Computed values

formula, theory, remark, log10 k_des (s⁻¹) at 200 °C, log10 k_des (s⁻¹) at 300 °C, log10 k_des (s⁻¹) at 400 °C
CH3NH2 on Mo(321), detailed balance with unit sticking on RPBE//rev-vdW-DF2, the same calculation in rev-vdW-DF2 missed its lab check on binding energies, 8.7, 10.0, 10.8
CH3Cl on Rh(111), detailed balance with unit sticking on rev-vdW-DF2, this method missed its lab check on binding energies, 9.3, 10.2, 10.8